Computed values

Janus monolayer of SnS-type SiGeS₂ with the SiS half above and the GeS half below, homogeneous switching at fixed cell
functional: HSE06 on r2SCAN+rVV10 geometries
remark: not checked against measurements; not at this method's own saddle
polarization switching barrier: 924.40 meV per 4-atom cell

gas-phase ligand exchange between TaBr₅ and GeH₄ to form TaHBr₄ and GeH₃Br
functional: transition-state theory with Eckart tunneling on ωB97M-V//ωB97X-D3(BJ)
remark: not checked against measurements
log10 rate constant (cm3 molecule-1 s-1, 100 °C, high-P limit): -24.8
log10 rate constant (cm3 molecule-1 s-1, 200 °C, high-P limit): -22.3
log10 rate constant (cm3 molecule-1 s-1, 300 °C, high-P limit): -20.7
log10 rate constant (cm3 molecule-1 s-1, 400 °C, high-P limit): -19.6

bixbyite In2O3 in Ia-3, N on O's site next to Sn on In's site, charge +1, spin 1/2, on the In site with 6 O at a mean 2.18 Å, about C1 symmetry, nucleus: In with 5 O at 2.09 to 2.24 Å and 1 N at 2.51 Å, 2.51 Å from the atom with the most spin
functional: r2SCAN on HSE06 geometries
CQ(¹¹⁵In): -146 MHz
Voronoi spin population of the atom: 0.011 electrons

diffusion of the interstitial C along the coincidence interface of RuAl(110) with Ti-terminated TiN(111), 13:21 supercell match, relative rotation 11.3°, with the strain (1.7% and -1.2%) applied to TiN
functional: GGA-PBEsol
remark: the same calculation in r2SCAN missed its lab check; an idealized interface
defect segregation energy with respect to bulk RuAl (negative = bound): -1.73 eV

non-crystalline In–Ga–Zn oxide with [In]:[Ga]:[Zn] = 2:1:1, Ga atom (bonded to 4 O; 3.81 Å from the defect) at interstitial H (charge -1; as a hydroxyl; nearest metals Ga at 2.2 Å, Zn at 2.3 Å, In at 2.4 Å, In at 3.0 Å and In at 3.0 Å)
functional: r²SCAN
remark: such values missed their lab check; a learned potential made the glass; it may ionize in a larger cell; metals trap two of the electrons, and in HSE06 such forms are almost never as stable as charge +1
gallium-71 quadrupolar coupling C_Q: -17.0 MHz
electric-field-gradient (EFG) asymmetry η: 0.65

abstraction Ru(CH2CHCHCH2)(PhEt)(g) + O(g) → Ru(cyclo[C(CHCH₃)CHCHCHCHCH])(CH₂CHCHCH₂)(g) + OH(g), PhEt: ethylbenzene
functional: PW6B95-D3(BJ)//ωB97X-D3(BJ)
remark: the same calculation in ωB97M-V missed its lab check on transition metals' reaction enthalpies
ΔH of reaction at 298 K: -62.2 kJ/mol

the aqueous cleavage of the Sn-O bond of Sn(OH)-OSnOH (a cluster model of SnO) by F⁻, 3 further explicit waters, etchant at 1 mol/L, a path on which the metal first binds the new group
functional: LC-ωPBE-D3(BJ)/SMD//B3LYP-D4
remark: this method missed its lab check; includes the metal's uptake of water; the metal may hold too few waters; forms with a further bridge, which can be much lower, were left out
G(reactant complex) − G(separated reactants) at 25 °C: -54.1 kJ/mol
Gibbs free energy of the first transition state (Sn-F bond formation) relative to the separated reactants at 25 °C: -31.5 kJ/mol
ΔG(INT) relative to isolated reactants (bond unbroken, new metal-bound group other than H₂O, T = 25 °C): -77.5 kJ/mol
Gibbs free energy change ΔG on going from the separated reactants to the second TS (Sn–O scission) at 25 °C: -47.3 kJ/mol
product-complex free energy at 25 °C, referenced to the free reactants: -53.1 kJ/mol

vacancy on a Si site near the interface of pseudomorphic Si on Si₀.₇₅Ge₀.₂₅(001), 2.0 Å into the Si from interface 1, at a site bonded to 4 Si, Fermi level at the VBM of Si0.75Ge0.25, against Si
functional: r²SCAN
remark: one site in one model; a nearby site is lower; a lower state of another sort isn't counted; not checked against measurements
formation energy of the defect with charge q = +2: 4.38 eV
formation energy of the defect with charge q = +1: 4.11 eV
formation energy of the defect with charge q = 0: 3.95 eV
formation energy of the defect with charge q = -1: 4.27 eV

one Br atom on free-standing graphene with a divacancy rebuilt as three pentagons and three heptagons
functional: HSE06-D3(BJ) on r2SCAN+rVV10 geometries
remark: barely checked against measurements
binding energy at the most stable site (relative to the free atom, positive if bound): 1.36 eV
energy relative to ½ Br₂, at its deepest site: -0.20 eV
deepest-site energy referenced to an adatom on the defect-free sheet: -0.77 eV

α-quartz SiO2(0001) with 9.7 geminal silanols per nm², ordered monolayer of the aminosilane C10H12F5NSi (O-H* + R-SiMe2(NMe2) → O-SiMe2R* + HNMe2, R = pentafluorophenyl), 2.44 molecules per nm², 2 per cell
functional: optB88-vdW on rev-vdW-DF2 geometries
remark: not checked against measurements
grafting energy per molecule from the vapour onto the ungrafted surface (favourable when negative): -0.87 eV

bare Cu(111), surface Cu atom (bonded to 9 Cu, and to I of the adsorbate; level with the adsorbate-free surface's top heavy atom; one of 9 alike) beside reacted SbI3 (split into Sb (on Cu) and 3 × I (on Cu)), coverage 1.14 per nm²
functional: RPBE ΔSCF on r2SCAN+rVV10 geometries
remark: its lab check passed, but had no case like this; other products may be lower
Cu 2p3/2 BE (vs. EF, one-point calibration to experiment): 932.70 eV
Cu 2p3/2 BE shift from the substrate signal: -0.11 eV

reaction Rh(acac)(CO)2* → Rh(acac)(CO)* + CO* on Rh(211) precovered with 7.3 CO per nm², 1.78 nm² cell, acac: acetylacetonate
functional: harmonic transition-state theory on rev-vdW-DF2
remark: this method missed its lab check on clean surfaces' barriers; may be too fast, as any rise to the separated fragments isn't counted
log₁₀ of the forward rate constant kf (s⁻¹) at 200 °C: 11.0
log₁₀ of the forward rate constant kf (s⁻¹) at 300 °C: 11.4
log₁₀ of the forward rate constant kf (s⁻¹) at 400 °C: 11.6
log10 γ (reaction probability per gas-phase collision with the surface, no blocking by the layer, 300 °C): 0.0

rutile GeO2 in P42/mnm, Rh on Ge's site, net spin 2 μB at charge +1 and 1 μB at charge 0
functional: HISS
generalized coordinate change ΔQ, charge states +1/0: 0.90 amu^½ Å
maximum displacement of any atom between the q = +1 and q = 0 geometries: 0.04 Å

non-crystalline In–Ga–Zn oxide with [In]:[Ga]:[Zn] = 2:1:3, O atom (of a hydroxyl; neighbours Zn at 2.00 Å (which has 4 O), In at 2.14 Å (5 O), In at 2.15 Å (5 O); H at 0.980 Å; 0.98 Å from the defect) at an O vacancy with two H 3.6 and 3.9 Å away (charge +2; as one H on metal and a hydroxyl; the missing O was bonded to 1 In and 3 Zn; the metals nearest to the vacant site are Zn at 1.7 Å, Zn at 2.2 Å, Zn at 2.2 Å, In at 2.5 Å and Zn at 3.0 Å)
functional: r²SCAN
remark: not checked against measurements; a learned potential made the glass; without the cell's charged background, about 0.2 eV higher per unit of positive charge; with the core hole its sign may differ
O 1s binding energy shift in the initial-state approximation, relative to the O mean in the pristine film: 1.28 eV
initial-state ΔBE(O 1s) vs. the same atom without the defect: 1.61 eV

WOF₄ + HBr → WOBrF₃ + HF (gas-phase protonolysis)
functional: CCSD(T)//ωB97X-D3(BJ)
remark: the same calculation in ωB97M-V missed its lab check on transition metals' reaction enthalpies
ΔH of reaction at 298 K: 24.1 kJ/mol

ZrHfO₄ in Pc, tungsten–hydrogen defect pair (W_Hf–Hᵢ), net spin moment: 1 μB for charge 0, 2 μB for charge -1, metastable defect configuration for charge -1
functional: r²SCAN
remark: from an extrapolated curve; such values missed their lab check
lattice relaxation energy in charge state -1, starting from the relaxed structure of charge state 0: 1.29 eV
electron–phonon coupling strength (Huang–Rhys factor) in charge state -1, from the geometry of charge state 0: 52